Compound, Case, Functional, Remark, Result
reaction Pt(CH2CHCH2)2* → Pt(CH2CHCH2)* + CH2CHCH2* on Si-terminated PtSi(011) (axes b < a < c) precovered with 2.5 H per nm², 1.58 nm² surface supercell, harmonic transition-state theory on rev-vdW-DF2, "this method missed its lab check on clean surfaces' barriers; the saddle is mainly another motion than the bond's breaking; may be too fast, as any rise to the separated fragments isn't counted", "log10 of the forward rate constant in s⁻¹ (200 °C) 9.3; log10 of the forward rate constant in s⁻¹ (300 °C) 10.1; log10 of the forward rate constant in s⁻¹ (400 °C) 10.7; log10 of the reaction probability per collision from the gas (300 °C, if the layer doesn't block it) 0.0"
diffusion of indium in bulk ruthenium, -, r2SCAN, this method missed its lab check, migration barrier of the pair of substitutional In and a vacancy on Ru sites 2.47 eV
product complex for the gas-phase ligand-exchange reaction W(CH₃)Cl₄ + Al(CH₃)₃ → W(CH₃)₂Cl₃ + Al(CH₃)₂Cl, in the doublet electronic state, ωB97X-D3(BJ), -, W-Cl distance (bond that the reaction breaks) 2.54 Å; W-Cl Mayer bond order (bond that the reaction breaks) 0.55; Al-C distance (bond that the reaction breaks) 3.39 Å; Al-C Mayer bond order (bond that the reaction breaks) 0.00; W-C distance (bond that the reaction forms) 2.11 Å; W-C Mayer bond order (bond that the reaction forms) 1.15
amorphous indium-gallium oxide (2:1 In:Ga), "O atom (bonded to 2 In and 2 Ga; 2.85 Å from the defect) at an O vacancy holding two H (charge +2; as one H on metal and a hydroxyl; the missing O was bonded to 2 In and 2 Ga; nearest metals Ga at 1.9 Å, In at 2.2 Å, In at 2.3 Å, Ga at 3.3 Å and Ga at 3.5 Å)", r2SCAN, such values missed their lab check; a learned potential made the glass, quadrupole coupling C_Q of ¹⁷O -2.24 MHz; field-gradient asymmetry η 0.86